{"formula": "ordered Sc0.5In0.5N(1 1 0) surface", "sg": "#123", "case": "11.5 Å film", "xc": "PBE", "mean distance to the nearest neighbour [Å]": 2.251, "distance between the film's outermost nuclei [Å]": 9.307, "shortest distance between two atoms [Å]": 2.166}
{"formula": "CaHfO2F2(11-20) surface", "sg": "#160", "case": "5.5 Å film", "xc": "PBEsol", "mean distance to the nearest neighbour [Å]": 2.046, "distance between the film's outermost nuclei [Å]": 7.107, "shortest distance between two atoms [Å]": 1.914}
{"formula": "ordered TaAs0.5P0.5(0 1 0) surface", "sg": "#44", "case": "10.2 Å film", "xc": "PBEsol", "mean distance to the nearest neighbour [Å]": 2.512, "distance between the film's outermost nuclei [Å]": 8.841, "shortest distance between two atoms [Å]": 2.459}
{"formula": "Zr (zirconium)", "sg": "#225", "case": "(1 1 1) slab, 12.9 Å film", "xc": "PBEsol", "mean distance to the nearest neighbour [Å]": 3.070, "distance between the film's outermost nuclei [Å]": 10.08, "shortest distance between two atoms [Å]": 3.048}
{"formula": "LiCrSSe", "sg": "R3m", "case": "(11-20) surface, 7.2 Å film", "xc": "PBE", "mean distance to the nearest neighbour [Å]": 2.370, "distance between the film's outermost nuclei [Å]": 5.768, "shortest distance between two atoms [Å]": 2.281}
{"formula": "MgGeN2 (magnesium germanium nitride)", "sg": "#166", "case": "(11-20) slab, 7.4 Å film", "xc": "PBEsol", "mean distance to the nearest neighbour [Å]": 2.000, "distance between the film's outermost nuclei [Å]": 6.024, "shortest distance between two atoms [Å]": 1.940}
{"formula": "Ru2CoCu", "sg": "Pmmm", "case": "(110) surface, 8.4 Å film", "xc": "PBEsol", "remark": "doubtful", "mean distance to the nearest neighbour [Å]": 2.469, "distance between the film's outermost nuclei [Å]": 6.509, "shortest distance between two atoms [Å]": 2.422}
{"formula": "ordered Cd0.5Zn0.5S(11-20) surface", "sg": "#156", "case": "9.8 Å film", "xc": "PBEsol", "mean distance to the nearest neighbour [Å]": 2.360, "distance between the film's outermost nuclei [Å]": 8.685, "shortest distance between two atoms [Å]": 2.231}
{"formula": "Ga3PAs2", "sg": "Imm2", "case": "(100) surface, 4.0 Å film", "xc": "PBEsol", "mean distance to the nearest neighbour [Å]": 2.337, "distance between the film's outermost nuclei [Å]": 2.587, "shortest distance between two atoms [Å]": 2.289}
{"formula": "NiAs-type palladium monoantimonide(11-20) surface", "case": "8.1 Å film", "xc": "LDA", "mean distance to the nearest neighbour [Å]": 2.640, "distance between the film's outermost nuclei [Å]": 6.145, "shortest distance between two atoms [Å]": 2.594}
{"formula": "AgPS3(0 1 0) surface", "sg": "#12", "case": "10.1 Å film", "xc": "PBEsol", "mean distance to the nearest neighbour [Å]": 2.120, "distance between the film's outermost nuclei [Å]": 10.10, "shortest distance between two atoms [Å]": 1.967}
{"formula": "Ga2NAs", "sg": "C2/m", "case": "(110) surface, 3.4 Å film", "xc": "PBEsol", "mean distance to the nearest neighbour [Å]": 1.870, "distance between the film's outermost nuclei [Å]": 2.363, "shortest distance between two atoms [Å]": 1.857}
{"formula": "SrSnO2(0 1 0) surface", "sg": "#11", "case": "8.9 Å film", "xc": "PBEsol", "mean distance to the nearest neighbour [Å]": 2.138, "distance between the film's outermost nuclei [Å]": 6.652, "shortest distance between two atoms [Å]": 2.017}
{"formula": "SnGe2N4(0 1 0) surface", "sg": "#11", "case": "8.0 Å film", "xc": "r2SCAN", "mean distance to the nearest neighbour [Å]": 1.836, "distance between the film's outermost nuclei [Å]": 6.997, "shortest distance between two atoms [Å]": 1.724}
{"formula": "CuSnO2", "sg": "P4mm", "case": "sheet, 2 layers", "xc": "PBE+D3(BJ)", "mean distance to the nearest neighbour [Å]": 2.025, "height between the outermost atoms [Å]": 5.924, "mean spacing of the layers [Å]": 4.373}
{"formula": "ZnS (zinc monosulfide)", "sg": "#136", "case": "(0 0 1) slab, 15.2 Å film", "xc": "r2SCAN", "mean distance to the nearest neighbour [Å]": 2.277, "distance between the film's outermost nuclei [Å]": 13.69, "shortest distance between two atoms [Å]": 2.231}
{"formula": "HfMnGe", "sg": "P-62m", "case": "(10-10) surface, 11.3 Å film", "xc": "PBEsol", "mean distance to the nearest neighbour [Å]": 2.544, "distance between the film's outermost nuclei [Å]": 9.892, "shortest distance between two atoms [Å]": 2.400}
{"formula": "TiNiSi4", "sg": "R-3m", "case": "(11-20) surface, 3.6 Å film", "xc": "PBEsol", "mean distance to the nearest neighbour [Å]": 2.299, "distance between the film's outermost nuclei [Å]": 2.110, "shortest distance between two atoms [Å]": 2.235}
{"formula": "ordered TiGe0.5Si1.5(1 0 0) surface", "sg": "#5", "case": "6.4 Å film", "xc": "PBE", "mean distance to the nearest neighbour [Å]": 2.559, "distance between the film's outermost nuclei [Å]": 4.527, "shortest distance between two atoms [Å]": 2.521}
{"formula": "VAlBi(0001) surface", "sg": "#151", "case": "4.8 Å film", "xc": "PBE", "mean distance to the nearest neighbour [Å]": 2.562, "distance between the film's outermost nuclei [Å]": 3.556, "shortest distance between two atoms [Å]": 2.253}
{"formula": "CsCl-type nickel monoaluminide(1 1 0) surface", "case": "10.1 Å film", "xc": "PBEsol", "mean distance to the nearest neighbour [Å]": 2.439, "distance between the film's outermost nuclei [Å]": 8.243, "shortest distance between two atoms [Å]": 2.391}
{"formula": "CaCdGeP2(11-20) surface", "sg": "#186", "case": "7.9 Å film", "xc": "PBEsol", "mean distance to the nearest neighbour [Å]": 2.485, "distance between the film's outermost nuclei [Å]": 6.557, "shortest distance between two atoms [Å]": 2.322}
{"formula": "Nb3VC2N2", "sg": "P-6m2", "case": "(11-20) surface, 7.3 Å film", "xc": "PBE", "mean distance to the nearest neighbour [Å]": 2.038, "distance between the film's outermost nuclei [Å]": 5.812, "shortest distance between two atoms [Å]": 1.986}
{"formula": "Ge3C(11-20) surface", "sg": "#156", "case": "3.6 Å film", "xc": "LDA", "mean distance to the nearest neighbour [Å]": 2.048, "distance between the film's outermost nuclei [Å]": 2.942, "shortest distance between two atoms [Å]": 1.831}